Calculated properties

Calculations on the point defect V_Cs in C2 Cs2 Pt1 (P-3m1) with r2SCAN with HSE06 band edges yield a (0/−1) thermodynamic transition level above the valence band edge of 0.05 eV and a (0/−1) thermodynamic transition level below the conduction band edge of 1.88 eV.

Calculations on the (010) face of In2 O7 Si2 (C2/m) (top layer In, then 2 O) with r2SCAN yield a height of occupied surface states above the valence-band maximum (VBM) of 0.42 eV, an unoccupied surface-state depth (Ec − Ess) of 0.27 eV and an average surface stress (fxx + fyy)/2 (positive in tension) of 1.4 N/m.

With HSE06, we obtain for Mg on Hf's site next to a vacancy of O in HfZrO4 (Pc) (an ordered alloy) a binding energy (positive means attraction) for Fermi energy at mid-gap of 1.48 eV and a binding energy (positive means attraction) for Fermi energy at the conduction band edge of -0.46 eV.

Calculations on interstitial H in Ba2SrWO6 (C2/m) with r2SCAN with HSE06 band edges yield a (+1/0) thermodynamic transition level above the valence band edge of 3.79 eV and a (+1/0) thermodynamic transition level below the conduction band edge of 0.51 eV.

Calculations on Cd vacancy in MgCd4Te5 (R3m) (site 3a at 0 0 0.2, in the growth that favours it most) with r2SCAN+rVV10 with HSE06 band edges yield a formation energy for EF in the middle of the band gap of 1.19 eV.

With r2SCAN, we obtain for the (001) face of Ga1 In1 O4 Zn1 (Cmcm) (top layer a half-occupied layer of InO2, then ZnGaO2) an average surface stress (fxx + fyy)/2 (positive in tension) of 0.0 N/m.

With r2SCAN, we obtain for the (110) face of Co4 Si1 (I4/m) (top layer a half-occupied layer of Si, then Co) an average surface stress (fxx + fyy)/2 (positive in tension) of 3.0 N/m.

With r2SCAN, we obtain for the (001) face of Ag2 F6 La1 (C2/m) (top layer Ag, then F) an average surface stress (fxx + fyy)/2 (positive in tension) of -0.3 N/m.